First-principles data

| formula | symmetry | case | lab value | method | remark | result |
|---|---|---|---|---|---|---|
| Mn₂Fe₃Ga₃ | Pmmm, No. 47 | neutral missing Fe atom (VFe) (site 2 of 3), 32 atoms/cell | - | DFT-r2SCAN | doubtful | total spin moment m_s of the cell 52.97 μB |
| RhSbS | P213 | (001) surface, 9.0 Å film | - | DFT-r2SCAN | - | conduction band minimum below the vacuum level 4.73 eV |
| Rh5Al | P4/mmm | (101) surface, 10.6 Å film | - | DFT-r2SCAN | - | density of states within about 0.2 eV of the Fermi energy 1.175 states/eV per atom |
| ScNi₂B₂C (scandium nickel borocarbide) | I4/mmm, No. 139 | (100) face, 5.0 Å thick layer | - | vdW-DF3-opt2 | - | WF 4.51 eV |
| Sr₇Bi₃O₂ | I4/mmm, No. 139 | - | - | r²SCAN+SOC | - | density of states within about 0.4 eV of the Fermi energy 0.424 states/eV per atom |
| HfZrSe4 | P2/m | - | - | r²SCAN+D3(BJ) | - | mean atomic volume 26.0 A^3/atom |
| MnRu2As | P4/mmm | neutral As-on-Mn antisite, 32-atom cell | - | r²SCAN+rVV10 | - | density of states within about 0.4 eV of the Fermi energy 0.524 states/eV per atom; spin polarization around the Fermi energy 61.07 %; total spin moment m_s of the cell 27.37 μB; highest spin magnetic moment among all atomic sites 3.741 μB |
| V₄W₅ | I4/mmm, No. 139 | (100) face, 9.2 Å thick layer | - | DFT-HSE06 | - | calculated electronic band gap 0.00 eV |
| spinel nickel germanate | - | Br dopant on an O site (BrO), on 1 of 16 sublattice sites | - | DFT-r2SCAN | - | unit cell dimension a 8.376 Å; average distance from the impurity site to its closest neighbour 2.371 Å; change in average atomic volume 5.704 % |
| Ba₂SeH₂ | P3̄m1, No. 164 | - | - | DFT-HSE06 | - | calculated lowest direct bandgap 3.319 eV; orientationally averaged effective hole mass (harmonic average) 0.661 m_e |
| Au₂In₂SnBi | R3m, No. 160 | (112̄0) face, 4.6 Å thick layer | - | DFT-r2SCAN | - | density of states within about 0.2 eV of the Fermi energy 0.391 states/eV per atom |
| TiMoCo₆ | P4/mmm, No. 123 | - | - | DFT-HSE06 | - | density of states within about 0.4 eV of the Fermi energy 0.380 states/eV per atom |
| Pb₂TiSnO₆ | R3, No. 146 | In dopant on a Pb site (InPb) (site 2 of 2), on 1 of 8 sublattice sites | - | DFT-r2SCAN | - | total spin moment m_s of the cell 1 μB; highest spin magnetic moment among all atomic sites 0.228 μB |
| In₄N₃P | P3m1, No. 156 | neutral missing N atom (VN) (site 2 of 3), 32 atoms per supercell, pure elements as reference | - | DFT-PBEsol | - | formation energy E_f 1.33 eV |
| Ta₂Nb₃C₂N₃ | P3m1, No. 156 | neutral C self-interstitial (Cᵢ), 40 atoms per supercell, pure elements as reference | - | optB88-vdW | doubtful: it includes the strain energy of another functional's geometry | formation energy E_f 1.30 eV |
| V₁₅W | Cmmm, No. 65 | - | - | HISS | - | density of states within about 0.4 eV of the Fermi energy 1.167 states/eV per atom |
| FePd2Au | P4/mmm | Mn substituting for Fe, 1 in 8 | - | DFT-PBEsol | - | density of states within about 0.4 eV of the Fermi energy 0.706 states/eV per atom; spin polarization around the Fermi energy -46.83 %; total spin moment m_s of the cell 29.61 μB; highest spin magnetic moment among all atomic sites 3.694 μB |
| Na₂AcYSe₄ | P2/m, No. 10 | neutral missing Se atom (VSe) (next to 2 Ac, 3 Na and 1 Y), 32 atoms/cell | - | DFT-PBEsol | doubtful | total spin moment m_s of the cell 0.327 μB; highest spin magnetic moment among all atomic sites 0.028 μB |
| VPdNi₆ | P4/mmm, No. 123 | neutral antisite Ni on the Pd sublattice (Ni_Pd), 32 atoms per supercell, pure elements as reference | - | DFT-PBEsol | - | formation energy E_f -0.02 eV |
| CoNi₃Cu₂ | Pmn2₁, No. 31 | - | - | DFT-PBEsol | - | formation energy per atom 0.07 eV per atom |
| MoSi₇C₈ | P3m1, No. 156 | Ge dopant on a Si site (GeSi) (site 3 of 7), doped with 14.3% germanium | - | AM05 | - | density of states within about 0.4 eV of the Fermi energy 0.121 states/eV per atom |
| Y₂Pd₃CuGa₄ | P4̄m2, No. 115 | neutral missing Pd atom (VPd) (4-fold site), 30 atoms/cell | - | SOGGA | - | density of states within about 0.4 eV of the Fermi energy 0.528 states/eV per atom |
| CdS | P42/mnm | - | CdS (phase not stated): band gap 2.42 eV (direct, bulk) | DFT-HSE06 | - | calculated electronic band gap 2.27 eV |
| Ti₃PtSe₆ | R3̄, No. 148 | neutral antisite Pt on the Se sublattice (PtSe), 30 atoms per supercell, pure elements as reference | - | DFT-r2SCAN | - | formation energy E_f 1.53 eV |